Computed values

formula	space group	case	theory	remark	result
gaseous MnI(CO)	-	name: carbonyliodomanganese	ωB97M-V//ωB97X-D3(BJ)	-	cation relaxation energy (E_relaxed − E_neutral geometry) -0.51 eV
gas-phase dissociation tBuSH → (CH3)2CSH + CH3	-	parent molecule: tert-butanethiol	ωB97M-V//ωB97X-D3(BJ)	not checked against measurements	0 K bond dissociation energy 3.51 eV
Si0.5Ge0.5(100)-(2×1), with one F on each dimer atom	-	etch step (*Ge)2(*SiF)GeF → the surface without it + GeF2(g) (GeF2 leaving, with its neighbour's F), 1.22 nm^2 surface supercell	r2SCAN+rVV10	for the first to leave a perfect terrace; one random arrangement of the alloy	zero-point energy correction to the reaction energy, products separated -0.12 eV
NiPdTe	Pnma	r2SCAN structure, axes b < c < a	HSE06 hybrid DFT	-	ballistic conductance per unit area across the (001) plane 0.403 ×10¹⁵ S/m²; ballistic conductance per unit area across the (100) plane 0.388 ×10¹⁵ S/m²; ballistic conductance per unit area across the (010) plane 0.577 ×10¹⁵ S/m²; ballistic conductance per unit area across the (110) plane 0.537 ×10¹⁵ S/m²; ballistic conductance per unit area across the (101) plane 0.397 ×10¹⁵ S/m²; ballistic conductance per unit area across the (011) plane 0.519 ×10¹⁵ S/m²
bulk solid phase of ZnO	P63mc	etch reaction ZnO(s) + 2 HCl(g) + PEt3(g) → ZnCl2(PEt3)(g) + H2O(g)	rev-vdW-DF2//r2SCAN+rVV10	only r2SCAN+rVV10 has a lab check's verdict	energy change of the overall reaction per etched atom -1.22 eV
octafluorocyclobutane adsorbed on Ge(100)-(2×1), with one Cl on each dimer atom	-	non-dissociative adsorption, θ = 0.78 nm⁻²	r2SCAN+rVV10	-	shortest nonbonded distance from F of the adsorbed species to Cl of the substrate surface 3.27 Å
Si(111) whose top-layer Si atoms each carry one H	-	etch step F2(g) → F (on a further H) + F (on a further Si), with the surface's Si-H parted, which frees HF (the first reaction of F2 near the Si-H end group's bond of (*Si)3SiH), 1.15 nm^2 surface supercell	RPBE//r2SCAN+rVV10	not checked against measurements	reaction energy relative to the separated reactants -6.22 eV
Mg replacing Al at the (112)[1-10] STGB in θ-CuAl2	-	replacing the least crowded aluminum atom, one solute atom for every 0.83 nm²	r2SCAN meta-GGA	not checked against measurements	ΔE_seg from a substitutional site in bulk CuAl2 (negative = attractive) -0.26 eV
substitutional Mg on an In site with added H near the amorphous HfO2/amorphous In2O3 interface	-	in the amorphous In2O3, 3.0 Å away from interface 1	r2SCAN meta-GGA	one site in one model; includes a wider rearrangement of the stack; not checked against measurements	energy gain on capture of a free H atom (positive if bound) without change of the charge state +1 4.40 eV; binding energy Eb referenced to an isolated H atom, positive for a bound state, for the Fermi level at the middle of the amorphous In2O3 band gap 4.79 eV
clean Si0.75Ge0.25(001)-(2×1) at the in-plane lattice constant of Si (−1.0% strain)	-	reaction Si2H6(g) → Si2H5* + H* (dissociative adsorption; Si2H5 goes to the Ge atom and H to the Si atom) at the two atoms of one dimer (bare Si and bare Ge), periodic surface cell, 2.36 nm²	transition-state theory on r2SCAN+rVV10	this method missed its lab check on barriers; one random arrangement of the alloy	log10 of the rate constant in s⁻¹ from the adsorbed state at 800 °C 10.4; log10 of the rate constant in s⁻¹ from the adsorbed state at 1000 °C 10.6
a-Si3N4 slab terminated by NH2 (4.3 nm⁻²) and NH (4.3 nm⁻²)	-	reaction Mo(CO)6 → Mo(CO)5* + CO at a full inhibitor layer of benzotriazole (bound by benzotriazole + NH2* → C6H4N3* + NH3; 3.4 per nm²), less one molecule per cell,, surface cell area 1.16 nm², p = 10 Pa	transition-state theory on ωB97M-V//r2SCAN+rVV10	not checked against measurements; its edge-sharing tetrahedra may be unusually reactive; one patch of a glass that a learned potential made; the slab has a lower form; with estimated vibrations	common logarithm of the forward reaction rate coefficient (per second, from the adsorbed state) at 250 °C -3.1
CN adlayer on the Cu(111) surface	-	cell cross-section 0.9 nm^2	r2SCAN+rVV10//rev-vdW-DF2	at best metastable in rev-vdW-DF2	mean formation energy per adsorbate at 11.1 per nm², referenced to CH4(g), NH3(g) and H2(g) 3.58 eV; mean formation energy per adsorbate at 13.3 per nm², referenced to CH4(g), NH3(g) and H2(g) 4.05 eV